Simulation summary

LAK predicts that Au₂BaSiSe₄ (I222) has a mean atomic volume of 29.6 A^3/atom.
PBEsol predicts that KRuBi2O6 (R3) has a mean atomic volume of 15.0 A^3/atom.